Computed values

Task: estimate the rev-vdW-DF2 result for a two-dimensional crystal of PdNb2Se6 (same cell size and shape as PdNb2S6).
Answer: density of states within about 0.2 eV of the Fermi energy 0.211 states/eV per atom